We ran a mean-field microkinetic model on RPBE//rev-vdW-DF2 (worse than guessing on published processes) on three-step thermal ALD of NbSi2 with Nb(CH3O)5, SiH4 and H2 pulses, in that order, on Si-terminated NbSi2(10-12) (doses: 10 Pa for 2 s then 100 Pa for 10 s then 100 Pa for 10 s, with 5 s purges) (remark: this model missed its lab check; growth from the precursor alone may be false; the model has no sink for the precursor's carbon, so any that stays limits growth; saturation is unsure, as dense layers rebuild the surface; no growth of NbSi2; that may be false, as this functional puts deposition too far uphill) and found that its net per-cycle Nb growth at 100 °C is 0.00 atoms/nm², its net per-cycle Si growth at 100 °C is 0.00 atoms/nm², its net per-cycle Nb growth at 200 °C is 0.00 atoms/nm², its net per-cycle Si growth at 200 °C is 0.00 atoms/nm², its net per-cycle Nb growth at 300 °C is 0.00 atoms/nm² and its net per-cycle Si growth at 300 °C is 0.00 atoms/nm².